formula; symmetry; case; lab value; theory; CBM depth below vacuum [eV]
tetragonal Ti2GeO6(001) slab; P42/mnm, #136; 17.6 Å film; -; HSE; 3.88
hexagonal Zn3Se2Te(10-10) slab; P63mc, #186; 7.1 Å film; -; DFT-LDA; 3.84
LiMgCl2Br; P21/m; (010) surface, 7.5 Å film; -; HSE; 2.21
α-cristobalite silica(001) slab; P41212, #92; 7.0 Å film; SiO2 (amorphous): electron affinity = 0.9 eV (300 K, approximate); HSE; 3.90
trigonal Ga2AlAs3(10-10) slab; P31m, #157; 12.0 Å film; -; HSE; 3.75
monoclinic ZrO2 (zirconia); C2/m, #12; (110) surface plane, 9.0 Å film; ZrO2 (phase not stated): electron affinity = 2.07 eV; HISS+SOC; 2.11
AlBiSe; P21/m; sheet, 2 layers; -; DFT-LDA; 3.80
Mg3S2Se; Cc; (010) surface, 6.1 Å film; -; HSE; 2.82